triclinic Cs5CuNi2Al2O10 in P1, (011) facet by DFT (r2SCAN) (remark: may be polar) -> surface energy 0.32 J/m²
BiSb3O6 in P21, (001) surface by r²SCAN+rVV10 -> surface energy 0.49 J/m²
monoclinic CsGa6Sb7 in P21, (110) facet by r²SCAN+rVV10 (remark: may be polar) -> surface energy 0.61 J/m²
tetragonal YMnCo4 in I-4m2, (103) facet by DFT (r2SCAN) -> surface energy 1.96 J/m²
monoclinic K4Pd2PoSe2S in Cm, (010) facet by r²SCAN+rVV10 -> surface energy 0.81 J/m²
monoclinic FeVO4 in C2/m, (001) facet by r²SCAN+U -> surface energy 0.43 J/m²
tetragonal Os3GaAlGe3 in P-4, (113) facet by DFT (r2SCAN) (remark: may be polar) -> surface energy 2.03 J/m²
monoclinic OF in C2, (31-1) facet by r²SCAN+rVV10 (remark: may be polar) -> surface energy 0.17 J/m²
monoclinic Ga3OCl5 in P21/c, (10-2) facet by r²SCAN+rVV10 -> surface energy 0.12 J/m²
rhombohedral Ga3AsS3 in R3m, (11-20) facet by r²SCAN+rVV10 (remark: may be polar) -> surface energy 0.97 J/m²
zircon-type HoVO4, (310) facet by r²SCAN+rVV10 -> surface energy 1.01 J/m²
rhombohedral LiTi6C5O2 in R-3m, (0001) facet by DFT (r2SCAN) -> surface energy 0.96 J/m²